Calculated properties

2L-SnSe<sub>2</sub> (antiparallel, AbC AcB → AbC BaC sliding), under a vertical pressure of 4 GPa, sites lettered from the bottom, anions in capitals
functional: optB86b-vdW
remark: not checked against measurements; sensitive to the choice of valence shells
sliding energy barrier: 69.62 meV per unit cell
energy barrier per unit area for interlayer sliding: 5.477 meV/Å^2
maximum interlayer shear stress: 1239 MPa

Si substituting for Al at the Σ3 (111)[1-10] symmetric tilt grain boundary in CsCl-type RuAl, one solute atom per 0.62 nm²
functional: DFT-PBEsol
remark: not checked against measurements
segregation energy at the most stable site, relative to a substitutional site in bulk RuAl (negative = favorable segregation): 0.09 eV

a free-standing (101) film of 6 cation layers cut from tetragonal (P42/nmc) ZrO2, indexed on a 3.6 × 3.6 × 5.2 Å cell, bare, doped with 2 La for Zr and 1 O vacancy per 45 Å² cell, dopants in the second cation layer
functional: one-shot HSE06 on r²SCAN+rVV10 orbitals and geometries
remark: not checked against measurements; the doped film is only metastable
solution energy (hexagonal La<sub>2</sub>O<sub>3</sub> consumed, monoclinic ZrO<sub>2</sub> formed): -0.417 eV per La

wurtzite-structure AlN with 16.7% of its cation sites occupied by Dy, stress-free, one quasi-random Al40Dy8N48 cell
functional: hybrid DFT (HSE06)
remark: not checked against measurements
a-axis length: 3.226 Å
lattice constant c: 5.082 Å